DFT results

| crystal | symmetry | case | method | remark | result |
|---|---|---|---|---|---|
| ZrCu3 | P63/mmc | - | optB88-vdW | - | electronic density of states near the Fermi level (within about 0.2 eV) 0.738 states/eV per atom |
| VFe14Ir | Cmmm | neutral antisite vanadium on the iron sublattice (site 2 of 6), 32-site supercell | DFT-PBEsol | doubtful | electronic density of states near the Fermi level (within about 0.4 eV) 0.808 states/eV per atom; near-EF spin polarization 10.11 %; net magnetic moment of the simulation cell (spin only) 57.38 μ_B; max. atomic spin moment ms 2.445 μ_B |